Calculated properties

O incorporated on the N sublattice (O_{N}) in BN in F4̄3m (charge +1, atom: B with 3 N at 1.53 Å and 1 O at 1.65 Å, 1.6 Å from the defect) was studied in r2SCAN ΔSCF (remark: such values missed their lab check, which had only other elements), where its B 1s core-level shift (CLS) referenced to the ideal bulk crystal equals 1.66 eV, its initial-state contribution to the B 1s core-level shift relative to the perfect crystal equals 1.57 eV and its screening contribution to the B 1s binding-energy shift with respect to the pristine crystal equals 0.09 eV.
Within rev-vdW-DF2, the reaction Ta(CH3CH(CH2)CH3)F4* → TaF4* + CH3CH(CH2)CH3* on Al-terminated Al3Ta(110) (remark: this method puts whole depositions too far uphill) is found to have a ΔEr (each adsorbed species calculated separately) of -0.17 eV.